Calculated properties

Within strained cells' levels (r2SCAN, without spin-orbit coupling), Pd3As2Se4 (No. 15) (temperature: 600, bands: hse06, carriers: electrons, doping: 19) is found to have an electron DP constant of 1.7 eV.
Within strained cells' levels (r2SCAN, without spin-orbit coupling), ZnSb2 (P41212) (temperature: 600, bands: hse06, carriers: electrons, doping: 19) is found to have an electron DP constant of 1.5 eV.
Within strained cells' levels (r2SCAN, without spin-orbit coupling), SrZn2Sb2 (Pnma) (temperature: 300, bands: hse06, carriers: electrons, doping: 19) is found to have an electron DP constant of 5.4 eV.
Within strained cells' levels (r2SCAN, without spin-orbit coupling), Mg7Sn2Sb2 (No. 227) (temperature: 300, bands: hse06, carriers: electrons, doping: 19) is found to have an electron DP constant of 3.0 eV.
Cu4TiSe4 (No. 160) (temperature: 300, bands: hse06, carriers: electrons, doping: 19) was studied in strained cells' levels (r2SCAN, without spin-orbit coupling), where its electron DP constant equals 1.7 eV.
Within strained cells' levels (r2SCAN, without spin-orbit coupling), Sn2GeTe3 (P3m1) (temperature: 600, bands: hse06, carriers: electrons, doping: 19) is found to have an electron DP constant of 2.7 eV.
Within strained cells' levels (r2SCAN, without spin-orbit coupling), ordered In0.5Ga0.5Te0.5Se0.5 (No. 160) (temperature: 300, bands: hse06, carriers: electrons, doping: 19) is found to have an electron DP constant of 2.5 eV.
Within strained cells' levels (r2SCAN, without spin-orbit coupling), SrLa2C6 (No. 14) (temperature: 900, bands: hse06, carriers: electrons, doping: 19) is found to have an electron DP constant of 2.9 eV.